With DFT-r2SCAN, we obtain for LaYMgO4 in P-3m1 a V/N of 14.1 Å³/atom.
Calculations on Ag2CdO4 in I41/a (gap: HSE06, wavelength: 589, thickness: 500) with r²SCAN with independent particles and HSE06's gap, at 589 nm yield a n at 589 nm (for ħω < direct Eg) of 3.22 and a birefringence Δn at 589 nm for a photon energy below the direct gap of 0.395.
With PET-OMat, harmonic, on a structure that the potential relaxed and DFT didn't, we obtain for monoclinic Co₄Sn₅ in C2/m a wavenumber of the lowest-lying q = 0 optical phonon computed with an ML potential (negative for an unstable mode) of 5 cm⁻¹, a maximum phonon frequency at Γ from a machine-learned interatomic potential (no NAC) of 296 cm⁻¹, a lowest phonon frequency at cell-doubling wavevectors from a machine-learning potential (negative if imaginary) of -15 cm⁻¹, an imaginary soft-mode frequency from an ML potential (most negative value, 0 if none) of -15 cm⁻¹ and a highest phonon wavenumber calculated with a machine-learning force field of 296 cm⁻¹.
Calculations on tetragonal ZnSnSb₂ in I-42d with r²SCAN+rVV10 yield a V/N of 31.1 Å³/atom.
With r²SCAN+rVV10, we obtain for Li11MgFe12Se12S12 in C2 a magnetic moment of 0.01 Bohr magnetons per atom.
With r²SCAN+U, we obtain for hexagonal LiCr₂Re₂F₁₅ in P6₃22 a theoretical density of 5.16 g/cc and a signed distance to the hull of all other phases (positive above) of 13 meV/atom.
Calculations on Cs4MnFe3O8 in P21/m with DFT-HSE06 yield a maximum magnetic moment on an individual atom of 3.72 μB, a magnetization of 0.00 T and an energy gain of the FM state over the most stable alternative spin configuration of -230 meV per magnetic atom.
Calculations on cubic CsTlGe₂Te₃ in P2₁3 with DFT-HSE06 yield a theoretical direct gap Eg^dir of 1.79 eV and a theoretical band gap including spin-orbit coupling of 1.40 eV.